r²SCAN with spin–orbit coupling run on GaTiSbO6 (space group P42nm, no. 102), electrons in the conduction band finished: thermopower at 600 K for a doping level of 1e+18 cm⁻³ = -621 μV/K, thermopower at 600 K for a doping level of 1e+19 cm⁻³ = -424 μV/K, thermopower at 600 K for a doping level of 1e+20 cm⁻³ = -234 μV/K, thermopower at 600 K for a doping level of 1e+21 cm⁻³ = -94 μV/K
HSE06 with spin–orbit coupling run on LiReO2F4 (space group P-421m), holes (remark: The holes are so heavy that they may hop rather than move in bands, which the calculation assumes) finished: thermopower at 600 K for a doping level of 1e+18 cm⁻³ = 858 μV/K, thermopower at 600 K for a doping level of 1e+19 cm⁻³ = 659 μV/K, thermopower at 600 K for a doping level of 1e+20 cm⁻³ = 460 μV/K, thermopower at 600 K for a doping level of 1e+21 cm⁻³ = 258 μV/K